DFT results

Calculations on the (110) surface plane of Mo$_{11}$CoSi$_{24}$ (#1) with DFT (r2SCAN) (remark: may be polar) yield a surface energy of 1.80 J/m².
Calculations on Rb$_{2}$Hg$_{3}$Se$_{4}$ (#72) with hybrid DFT (HSE06) yield a computed least direct gap of 2.20 eV.
Calculations on the (101) surface of AgRhTe4 (P2/m) with r2SCAN+rVV10 yield a surface energy of 0.62 J/m².
Calculations on Ba$_{2}$MnTe$_{3}$ (#62) with hybrid DFT (HSE06) yield a computed band gap of 2.06 eV.
Calculations on Hf4Fe3Cu (P4/mmm) with DFT (r2SCAN) yield a density of 12.35 g/cm³, an energy above competing phases of 71 meV/atom, a cohesive energy of 5.55 eV/atom and a states at Fermi level of 0.55 per eV per atom.
Calculations on Nd$_{4}$GeSe$_{3}$ (#139) with DFT (r2SCAN) yield a bulk modulus of 74 GPa.
Calculations on the (100) surface plane of SrRhPtSn$_{2}$ (#129) with DFT (r2SCAN) yield a surface energy of 0.99 J/m².
With DFT (PBEsol), we obtain for β-V2N (P-31m) a bulk modulus of 290 GPa.
Calculations on hexagonal Al$_{4}$SiC$_{4}$ with r2SCAN+rVV10 yield a density of 3.05 g/cm³, an energy above competing phases of 51 meV/atom and a cohesive energy of 5.83 eV/atom. In experiments on Al4SiC4 (P63mc), the density is 3.03 g/cm³ (hexagonal).
Calculations on the (331) surface plane of C15 CaPd$_{2}$ with DFT (r2SCAN) yield a work function of 3.25 eV.
With r2SCAN+rVV10, we obtain for AgZn$_{2}$InS$_{4}$ (#121) a computed band gap of 1.51 eV. In the lab, Ag0.5In0.5ZnS2 (alloy) shows an optical gap of 1.95 eV (solid solution of ZnS and AgInS2).
With DFT (r2SCAN), we obtain for MgPt7 (Fm-3m) a bulk modulus of 241 GPa.
Calculations on BiSb$_{3}$S$_{6}$ (#160) with r2SCAN+rVV10 yield a density of 5.13 g/cm³, an energy above competing phases of 69 meV/atom and a cohesive energy of 3.22 eV/atom.
With DFT (r2SCAN), we obtain for the (10-13) surface plane of AlZr$_{4}$N$_{3}$ (#194) a surface energy of 2.08 J/m².
With r2SCAN+rVV10, we obtain for the (11-20) surface plane of ordered Cs$_{0.75}$K$_{0.25}$ (#194) a surface energy of 0.11 J/m².
With DFT (r2SCAN), we obtain for LiLa$_{4}$RhO$_{8}$ (#65) a density of 6.42 g/cm³, an energy above competing phases of 17 meV/atom and a cohesive energy of 6.27 eV/atom.
With DFT (r2SCAN), we obtain for the (210) surface of Nb3Pd (Pm-3n) a work function of 4.04 eV.
With HSE06+D3, we obtain for a neutral S vacancy in chalcopyrite AgInS2 (I-42d) a change of the net moment by a vacancy of 0.00 μB.
With DFT (r2SCAN), we obtain for La23AuAl72 (P-6m2) a volume of 22.2 Å³ per atom.
Calculations on HoNiGe$_{2}$ (#63) with DFT (r2SCAN) yield a volume of 17.3 Å³ per atom.
With r2SCAN+rVV10, we obtain for ScSiTe$_{3}$ (#162) a density of 4.93 g/cm³, an energy above competing phases of -35 meV/atom and a cohesive energy of 4.09 eV/atom.
With DFT (r2SCAN), we obtain for the (311) surface plane of ZnAl$_{3}$ (#221) a work function of 4.33 eV.
Calculations on CoSn$_{3}$Ge$_{8}$Te$_{12}$ (#1) with DFT (r2SCAN) yield an energy of formation of -0.04 eV per atom.
With DFT (r2SCAN), we obtain for Ba$_{2}$Cu$_{2}$Cd$_{2}$S$_{5}$ (#12) an energy of formation of -1.25 eV per atom.
Calculations on Bi$_{2}$Ga$_{4}$O$_{9}$ (#18) with DFT (r2SCAN) yield an energy of formation of -1.84 eV per atom.
With DFT (r2SCAN), we obtain for the (211) surface plane of tetragonal strontium tin oxide a surface energy of 1.44 J/m².
With DFT (r2SCAN), we obtain for the (001) surface plane of HfTa$_{2}$N (#129) a work function of 3.00 eV.
Calculations on Ba8Ti3Nb4O24 (P3m1) with DFT (r2SCAN) yield a density of 6.03 g/cm³, an energy above competing phases of 20 meV/atom and a cohesive energy of 6.45 eV/atom.
Calculations on a neutral vacant N site in Zr$_{4}$Zn$_{2}$N (#227) with DFT (r2SCAN) yield a change of the net moment by a vacancy of 0.00 μB.
With hybrid DFT (HSE06), we obtain for ScInO3 (R-3) (carriers: holes) a hole mass in HSE06, in the lightest direction of 2.22 mₑ, a hole mass in HSE06, in the heaviest direction of 2.34 mₑ, an assured density-of-states mass of the holes in HSE06 of 6.92 mₑ, a complexity factor of the holes in HSE06 of 8.0, an assured complexity factor of the holes in HSE06 of 7.0 and a least vertical distance from the holes' band to the next, near its edge, in HSE06 of 0.01 eV.
With the study of a defect (r2SCAN, against HSE06's band edges), we obtain for a Ga atom occupying a Ti lattice site in barium pentatitanate (#14) a defect's formation energy in mid-gap, under the growth that favours it of 0.96 eV.
With DFT (r2SCAN), we obtain for the (10-11) surface plane of Sr$_{3}$CrN$_{3}$ (#176) (treated as non-magnetic) a surface energy of 0.82 J/m².